First-principles data

## Mo3Al (No. 223), off-center F on the Al site
PBEsol + defect scattering theory results
remark: not checked against measurements
dilute-limit defect resistivity per at.%: 21.8 μΩ cm per at.%

## SiH2F2 adsorbed on Si-terminated C54-TiSi2(111)
rev-vdW-DF2 results
remark: some starts fell apart, so it may be short-lived
shortest adsorbate-to-substrate Si–Ti bond distance: 2.69 angstrom
shortest adsorbate-surface Si-Si bond length: 2.82 angstrom
shortest adsorbate-to-substrate H–Si bond distance: 1.82 angstrom
shortest adsorbate-to-substrate H–Ti bond distance: 1.83 angstrom
longest intra-adsorbate F-Si bond length: 1.63 angstrom
longest intra-adsorbate Si-H bond length: 1.88 angstrom

## m-zirconium oxide, carbon incorporated on the oxygen sublattice complexed with silicon incorporated on the zirconium sublattice (C_O–Si_Zr), charge +2, on the O site with 3 Zr at 2.05 to 2.16 Å, atom: C with 2 O at 1.43 to 1.47 Å, 1 Si at 1.85 Å and 1 Zr at 2.44 Å, part of the defect
r2SCAN ΔSCF results
remark: such values missed their lab check
initial-state C 1s binding-energy shift with respect to the C interstitial with charge +4: -5.49 eV

## a Si dangling bond (backed by two Si and one Ge) with added OH near the interface of HfO2/SiO2 on Si0.75Ge0.25(001) strained to Si, 0.5 Å into the Si0.75Ge0.25 from interface 1, the upper (001) face of Si0.75Ge0.25 against SiO2
r2SCAN meta-GGA results
remark: one site in one model; the site was built around H, so may be tight; a lower structure may be missing; not checked against measurements
OH binding energy (positive = bound) vs. the free radical, charge state 0 before and after: 4.74 eV
binding energy (positive if bound) relative to a free OH radical (Fermi level at the VBM of Si0.75Ge0.25): 4.74 eV
binding energy (positive if bound) relative to a free OH radical (Fermi level at mid-gap of Si0.75Ge0.25): 4.74 eV
binding energy (positive if bound) relative to a free OH radical (Fermi level at the CBM of Si0.75Ge0.25): 4.51 eV

## bare Ru(0001) against SiOCH (modelled by methylated amorphous SiO2 with 2.8 Si-CH3 and 1.4 OH per nm²), initial uptake of (2,4-dimethylpentadienyl)(ethylcyclopentadienyl)ruthenium after the inhibitor butylphosphonic acid (100 Pa; a full layer wherever it stays), precursor at 10 Pa
transition-state theory on optB88-vdW//r2SCAN+rVV10 (no better than guessing on published processes) results
remark: r2SCAN+rVV10 missed its lab check on sticking probabilities; first steps on ideal surfaces, not a film's selectivity; one patch of a glass that a learned potential made; the slab may have a lower form; this approach missed its lab check on selectivity; uptake on Ru(0001) may be too low; uptake on SiOCH is rough
decadic logarithm of the uptake rate ratio r(Ru(0001))/r(SiOCH) at 150 °C: -66.9
decadic logarithm of the uptake rate ratio r(Ru(0001))/r(SiOCH) at 250 °C: -54.0

## amorphous In-Ga-Zn oxide (In:Ga:Zn = 4:1:1), O atom (bonded to 3 In and 1 Ga at 1.97 to 2.35 Å), defect-free, quenched sample 4
r2SCAN with semicore states results
remark: such values missed their lab check; a learned potential made the glass
nuclear quadrupole coupling constant C_Q of ¹⁷O: 2.27 MHz

## amorphous Si2N2O functionalized with NH2 at 1.7/nm², OH at 3.4/nm² and NH at 3.4/nm², reaction O-H* + PH2(tBu) → O-PH(tBu)* + H2 (PH2(tBu) = (tert-butyl)phosphine), 1.18 nm² cell, gas at 10 Pa
transition-state theory on rev-vdW-DF2//r2SCAN+rVV10 results
remark: this method missed its lab check on sticking probabilities; its edge-sharing tetrahedra may be unusually reactive; one patch of a glass that a learned potential made; the slab has a lower form; with estimated vibrations
common logarithm of the forward reaction rate coefficient (per second, from the adsorbed state) at 250 °C: -10.7

## Ti_Ir in IrAl(110) (Al/Ir-terminated, site depth 0.3 Å)
rev-vdW-DF2 results
signed vertical distance of Ti above the clean slab's top atoms: -0.11 angstrom
off-site displacement of Ti: 0.14 angstrom
Ti–Ir nearest-neighbour distance: 2.65 angstrom
Ti–Al nearest-neighbour distance: 2.73 angstrom
net charge on titanium (Bader partitioning): 1.18 e
Δr_max (host atoms): 0.37 angstrom